Formula	Functional	Remark	Distance to the nearest Zn atom (at its lowest site) [Å]	Height above the clean surface's outermost atom (at its lowest site) [Å]	Bader charge (at its lowest site) [e]	Magnitude of its Hirshfeld spin moment (at its lowest site) [μB]
a single Ru adatom on one layer of pseudomorphic Zn on Cu(111)	r²SCAN+rVV10	the adatom is metastable, as it's lower once it enters or rearranges the surface; functionals disagree on its spin; the added element's arrangement is assumed	2.28	1.64	-0.38	1.05